A neutral Sb_Au center in K₄AgAuSb₂ in #12 (vs. pure elements, 32 atoms/cell) was studied in MACE-MPA-0 (machine-learned potential), where its E_f equals 0.90 eV.